Computed values

Formula & Symmetry & Functional & Computed electronic band gap [eV] \\
\hline
trigonal CrNiSe2 & P-3m1 & DFT (PBE) & 0.00 \\